Simulation summary

the study of a defect (r2SCAN+rVV10, against HSE06's band edges, with one trapped carrier's self-interaction removed) gives a Te(I) center in Sr2LiNI2 (No. 164) a defect formation energy at mid-gap under the most favorable growth conditions of 1.07 eV, an acceptor-related photoluminescence band maximum ħω_max of 2.05 eV and a classical energy barrier to non-radiative capture at the defect of 2.44 eV.
HSE06 hybrid DFT predicts that NaK2P (No. 194) has a theoretical energy band gap of 1.04 eV.